With HSE06, we obtain for a W interstitial (W_i) in tetragonal Al2SbAs (P-4m2) (ordered alloy) a shortest W–Al separation, defect charge +2 of 2.71 Å, a shortest W–Al separation, defect charge +1 of 2.65 Å and a shortest W–Al separation, defect charge 0 of 2.64 Å.